Computed values

r2SCAN predicts that LaRh2Si2 (space group I4/mmm, tetragonal) has a volume of 17.6 Å³ per atom.
r2SCAN+rVV10 predicts that AgSnCl3 (space group R3c, rhombohedral) has an energy above competing phases of 37 meV/atom.